hexagonal Si2V
functional: PBEsol+DMFT
largest screened d-shell local moment in the paramagnetic phase: 0.218 μ_B
largest instantaneous d-shell moment m_inst: 1.831 μ_B
quasiparticle mass enhancement 1/Z: 1.218